Calculated properties

## tetragonal GeHf2SiTe2 (P-4m2)
r²SCAN results
remark: doubtful: it relaxed to a cell whose proportions differ from the given one's by over 8%
density of states within about 0.2 eV of the Fermi energy: 0.219 states/eV per atom

## trigonal cadmium mercury telluride CdHgTe2 (P3m1), ε_biax = +1% in the (0001) plane
GGA-PBEsol results
energy relative to the unstrained structure: 1.442 meV atom⁻¹
direction-averaged in-plane stress σ_ip (positive for tension): 0.724 GPa

## monoclinic AlB2Ga3N6 (Cm), at 2.5 GPa
rev-vdW-DF2 results
average volume per atom: 11 Å^3/atom

## CoNi7Si3Ge (Pm)
GGA-PBEsol results
average volume per atom: 11 Å^3/atom

## rhombohedral BrMnPZn (R3m)
r2SCAN+rVV10 results
remark: doubtful
density of states within about 0.2 eV of the Fermi energy: 0.025 states/eV per atom
spin polarization near the Fermi level: 90.43 %

## orthorhombic BeZn2 intermetallic (Amm2)
DFT-LDA results
average volume per atom: 11 Å^3/atom

## monoclinic AlN8O6Si6Y3 (Cm)
MACE-MPA-0 (machine-learned potential) results
ΔE_f: -2.0 eV per atom

## rhombohedral TaNbCo4 intermetallic (R-3m), under uniaxial strain of -3% in the [1-100] direction
GGA-PBEsol results
remark: doubtful
net magnetic moment μ: 0.0 Bohr magnetons per atom

## monoclinic indium gallium aluminum arsenide In2GaAlAs4 (Pm)
GGA-PBE results
length of lattice vector a: 6.934 Å
b-axis lattice constant: 4.208 Å
unit-cell parameter c: 7.273 Å
mass per unit volume: 4.898 g/cm3
⟨d_NN⟩: 2.537 Å
cell angle beta (conventional cell): 90.01 deg

## monoclinic As3Ga2In4P3 (Cm), -2.25% [001] uniaxial strain, lateral dimensions fixed
GGA-PBE results
calculated energy band gap: 0.4 eV

## cubic calcium tantalum titanium oxide Ca2TaTiO6 (Fm-3m)
GGA-PBEsol results
ΔE_f: -3.1 eV per atom

## ilmenite CdO3Sn
SevenNet-l3i5 (machine-learned potential) results
energy difference ΔE with respect to the Cm phase: -121.5 meV atom⁻¹

## monoclinic lithium hafnium tungsten oxide Li2HfWO6 (C2)
GGA-PBE results
average volume per atom: 13 Å^3/atom

## monoclinic cadmium magnesium tungsten oxide CdMgW2O8 (P2)
SevenNet-l3i5 (machine-learned potential) results
lowest optical phonon frequency at Γ (imaginary shown as negative): 85.76 1/cm

## cubic HfNb intermetallic (Pm-3m)
PW91 results
remark: doubtful: it includes the strain energy of another functional's geometry
ΔE_f: 0.1 eV per atom

## hexagonal CHg2Sr2Te (P-6), at 1 GPa
GGA-PBE results
calculated energy band gap: 0.0 eV